Calculated properties

| Crystal | System | Theory | Remark | ⁷¹Ga NMR quadrupolar coupling parameter C_Q [MHz] |
|---|---|---|---|---|
| amorphous InGaZnO4 quenched at 3 K/ps | Ga atom (bonded to 4 O; 3.55 Å from the defect) (the lower in coupling of 2 such) at interstitial H (charge +1; as a hydroxyl; nearest metals Zn at 2.4 Å, In at 2.7 Å, Zn at 2.9 Å, Ga at 3.0 Å and Zn at 3.0 Å) | LAK on r2SCAN geometries | such values missed their lab check; a learned potential made the glass; includes a lasting rearrangement of the glass; the sign means little, as η is near 1 | -20.1 |